Calculated properties

CH3CH(CH3)OH(ads) → CH3C(CH3)OH(ads) + H(ads) on the Mo(110) surface | r²SCAN+rVV10//rev-vdW-DF2 (remark: not checked against measurements) | energy change of the surface reaction, each species adsorbed on its own -0.26 eV
the reaction Ru(OH)F4* → RuOF4* + H* on Ru(0001) | rev-vdW-DF2 (remark: this method puts whole depositions too far uphill) | energy change of the surface reaction, each species adsorbed on its own -0.16 eV